Calculated properties

According to r²SCAN+rVV10//rev-vdW-DF2, additional I adatom on Ru(0001) already carrying 5.9 I atoms/nm² (lateral cell area: 1.02 nm²) (remark: the same calculation in rev-vdW-DF2 missed its lab check on clean surfaces) has an E_ads (negative if bound) of -2.74 eV and an adsorption energy difference from the bare surface (positive if weaker) of 1.16 eV. According to r²SCAN, Pt migration by the interstitial mechanism in TiN [Fm-3m] has a QTAIM (Bader) net atomic charge of Pt at the saddle point of -0.14 e, a Pt magnetic moment at the saddle point of 0.0 Bohr magnetons, a relaxation volume at the saddle point of 28.2 Å3, a d_min(Pt-N) at the TS of 1.92 angstrom and a d_min(Pt-Ti) at the TS of 2.18 angstrom. At the CCSD(T)//ωB97X-D3(BJ) level, TiCl4 + SiH4 → Ti(SiH3)Cl3 + HCl (silylation, gas phase) (remark: not checked against measurements) shows a ΔHr(T = 298 K) of 155.8 kJ mol⁻¹. At the TASK level, missing O atom with N added, near the boundary of amorphous HfO2 on amorphous In3GaZn2O8 (2.9 Å from interface 1 on the amorphous In3GaZn2O8 side) (remark: one site in one model; the glass itself may hold the carrier; the same calculation in HSE06 missed its lab check) shows a thermodynamic charge-state transition energy (+2/-1) measured from the valence band top of amorphous In3GaZn2O8 of 0.68 eV. According to RPBE//r²SCAN+rVV10, the reaction Hf* + 4 Cl* + 2 THF(g) → Hf vacancy + HfCl4(THF)2(g) at a top Hf atom (originally bonded to 4 O and 3 Cl) on Cl-terminated (-111) surface of monoclinic HfO2 with 9.2 Cl atoms per nm² (A = 1.31 nm² per surface cell) (remark: not checked against measurements; includes the strain of a crowded layer; may include a rearrangement of the surface) has a ΔE_overall per atom removed of -2.92 eV. According to rev-vdW-DF2, an ordered monolayer of the thiol C4H10S (R-SH → RS* + H*, R = butyl, H* on a surface anion) on bare rutile SnO2(110) (2.33 × 10¹⁴ molecules/cm², 1 per cell) (remark: this kind of calculation missed its lab check; sensitive to the slab's thickness; such tilts were far too large) has a chain tilt angle from the surface normal of 69 °. According to HSE06, V_O with 2 added H near the a-SiO2/a-InGaZnO4 interface (6.4 Å from interface 1 on the amorphous InGaZnO4 side) (remark: one site in one model; one charge is only metastable; the passivant doesn't stay bonded at the defect; includes a wider rearrangement of the stack; an unsure charge correction; its depth differs with its charge; this method missed its lab check) has a thermodynamic charge-state transition energy (+4/+3) measured from the valence band top of amorphous InGaZnO4 of 4.21 eV. According to scalar-relativistic r²SCAN, a single gas-phase pair of neutral Hg and Pb atoms (mercury projectile, lead target at rest, energies in the laboratory system, classical scattering by the repulsive branch of the lowest state identified) (remark: not checked against measurements) has a nuclear stopping cross section at 197 eV of 621 eV Å², a nuclear stopping cross section at 590 eV of 1250 eV Å², a nuclear stopping cross section at 1968 eV of 2440 eV Å² and a nuclear stopping cross section at 5904 eV of 4220 eV Å². At the HISS level, Ti_{i} in beta-Si3N4 (M_tot = 2 μ_B at q = +2, M_tot = 3 μ_B at q = +1) (remark: this method missed its lab check) shows a charge-state transition level (2+/+) referenced to the VBM of 3.37 eV and a charge-state transition level (2+/+) under the CBM of 3.25 eV. According to RPBE//r²SCAN+rVV10, the reaction Mg* + Hdmae(g) → Mg(dmae)* + H* (on O) (dmae = 2-dimethylaminoethoxide) at a top Mg atom (originally bonded to 5 O) on unpassivated MgO(100) surface (A = 1.41 nm² per surface cell) (remark: not checked against measurements) has a reaction energy of the ligand uptake step of 0.31 eV. According to r²SCAN+rVV10, single Re atom on freestanding pristine monolayer 1T-PtS2 (landing site, 48 atoms in the sheet supercell) has a highest occupied molecular orbital (HOMO) energy with respect to the vacuum on the atom's side of the sheet of -5.71 eV and an energy of the lowest unoccupied state referenced to the atom-side vacuum level of -5.20 eV. At the B3LYP-D4/C-PCM level, the Ge(GeH3)3–OH + HCl reaction in water (Ge–O cleavage, cluster model of Ge) (3 extra explicit H2O, [preassociated etchant] = 1 M, direct route, no adduct) (remark: this method missed its lab check) shows a ΔG at 25 °C from the lower to the upper of the two points defining the ωB97M-V barrier of 38.9 kJ mol⁻¹. According to r²SCAN+rVV10, the reaction Hf(OiPr)4 → C12H27HfO4* + H* (by C-H scission; Hf(OiPr)4 = tetraisopropoxohafnium) at a full inhibitor layer of aniline (bound by aniline → C6H6N* + ½ H2; 5.4 per nm²), less one molecule per cell, on bare Cu(111) (1.48 nm² cell) has a length of the reacting C–H bond in the transition-state structure of 1.88 angstrom, a length of the reacting H–Cu bond in the transition-state structure of 1.62 angstrom and a length of the reacting C–Cu bond in the transition-state structure of 2.14 angstrom. According to ωB97M-V//ωB97X-D3(BJ), the gas-phase dissociative electron attachment e⁻ + RhH(CO)3 → Rh(CO)3 + H⁻ (remark: not checked against measurements) has a thermodynamic energy threshold E_thr at 0 K of 2.30 eV. At the LDA level, tetragonal (P42/nmc) Hf0.5Zr0.5O2 with uncompensated O vacancies on 3.12% of the O sites (Hf16Zr16O62 SQS supercell, one configuration, matched to the polar phase's (111) plane at 0% biaxial strain, own lowest-energy orientation) (remark: not checked against measurements) shows a direction-averaged optical permittivity of 5.97. At the r²SCAN level, beta1-Cu3Al (remark: not checked against measurements; the lattice has imaginary phonons at 295 K in one or more functionals) shows a SF,open/SF,total of 85 % and a relative Fermi surface area of closed hole-like pockets of 15 %. According to r²SCAN, H_{i}-Au_{Si} in Si-I (M_tot = 1 μ_B at q = +1, M_tot = 2 μ_B at q = 0) (remark: the spin is unsure) has a ΔQ in the one-dimensional configuration coordinate diagram (+1/0) of 1.09 amu^½ Å and a largest atom displacement on changing charge state, +1/0 of 0.06 angstrom. According to r²SCAN+rVV10, the reaction O-AlMe(OiPr)* + H → O-AlMe(OCMe2)* + H2 (hydrogen abstraction by a radical; following O-H* + AlMe2(OiPr) → O-AlMe(OiPr)* + CH4; the grafted Al is bonded to one O and one OH of the surface) on SiO2(101) surface (α-cristobalite) bearing 4.9 OH/nm² as single silanols (lateral cell area of 1.63 nm²) (remark: not checked against measurements) has a binding energy before reaction (negative if bound) of -0.09 eV, an E_rxn (separated products vs. separated reactants) of -0.56 eV, a reaction energy from separated reactants to adsorbed products, before desorption of -0.63 eV and an energy required to desorb the gaseous product of 0.07 eV. According to harmonic transition-state theory on RPBE//rev-vdW-DF2, the elementary step *AlH3(N(CH3)3) → *AlH3 + *N(CH3)3 on the Al termination of RuAl(100) has a 200 °C forward rate constant, log10(k/s⁻¹) of 8.3, a 300 °C forward rate constant, log10(k/s⁻¹) of 9.3, a 400 °C forward rate constant, log10(k/s⁻¹) of 10.0, a log10 of the site-normalized backward rate constant in s⁻¹ at unit coverages, 300 °C of 10.2 and a log10 of the reactive sticking coefficient at 300 °C of 0.0. At the HSE06 level, Ti_{i} in monoclinic ordered Sc0.125Al0.875N [#8] (atomically ordered alloy) (remark: a lower state may be missing; less sure for a partly filled d or f shell; the host's gap may be too narrow; this method missed its lab check) shows a charge-state transition level (4+/3+) referenced to the VBM of 1.22 eV, a charge-state transition level (4+/3+) under the CBM of 4.16 eV, a charge-state transition level (3+/2+) referenced to the VBM of 2.35 eV, a charge-state transition level (3+/2+) under the CBM of 3.03 eV, a charge-state transition level (2+/+) referenced to the VBM of 3.81 eV and a charge-state transition level (2+/+) under the CBM of 1.57 eV. According to RPBE, the Σ51 (772)[1-10] symmetric tilt grain boundary in bcc Nb (remark: the same calculation in r2SCAN missed its lab check; may depend on the cell's size) has a grain boundary energy of 1.028 J m⁻². At the r²SCAN+rVV10 level, AlMe2(OiPr) adsorbed on bare α-Al2O3(0001) (coverage 0.73 per nm², reacted: split into AlC4H10O (on Al and O) and CH3 (on Al), 1 Al-C bond opened) (remark: not checked against measurements; counts from the monomer, though the vapour can be largely dimers; other products may be lower) shows a reactive chemisorption energy, gas-phase reference (negative = exothermic) of -5.14 eV. At the GGA-PBEsol level, ZrO2:Ce (Pca2₁, Ce on 6.25% of cation sites) ((001) film, +1% biaxial strain, Zr30Ce2O64 SQS cell, homogeneous polarization switching with polar and spacer layers interchanged) (remark: not checked against measurements) shows an energy barrier to polarisation reversal, ΔEb of 33.4 meV per formula unit, an energy difference between the reversed and initial states at fixed dopant positions of 0.0 meV per formula unit and a Ps = ΔP/2 along the c axis of 47.9 μC/cm². According to ωB97M-V//ωB97X-D3(BJ), gaseous Hf(OEt)3 (name: triethoxohafnium) has a contribution of hafnium 6s atomic orbitals to the molecular orbital holding the excess electron in the relaxed anion of 46 %, a contribution of hafnium 5d atomic orbitals to the molecular orbital holding the excess electron in the relaxed anion of 42 %, a proportion of the additional electron's orbital in the relaxed negative ion not described by the free atoms' occupied shells of 7 % and an rms radius of the added electron's orbital at the anion equilibrium geometry of 2.5 angstrom.